DFT results

Calculations on the cubic Cr-Al compound CrAl$_{12}$ (001) surface (Im$\bar{3}$) (film thickness 3.7 Å) with DFT-PBEsol (remark: doubtful) yield a total magnetic moment per atom of 0.22 μB/atom.

Calculations on tetragonal Mn-Co-Ni compound MnCoNi$_{2}$ (I4/mmm) with DFT-r2SCAN yield a total magnetic moment per atom of 1.58 μB/atom.

With HSEsol, we obtain for the cubic ruthenium cobalt gallium germanide RuCoGaGe (110) surface (F$\bar{4}$3m) (film thickness 4.2 Å) (remark: doubtful) a total magnetic moment per atom of 0.30 μB/atom.

Calculations on orthorhombic barium yttrium nickel oxide BaY$_{2}$NiO$_{5}$ (Immm) with DFT-r2SCAN (remark: not the ground state) yield a total magnetic moment per atom of 0.22 μB/atom.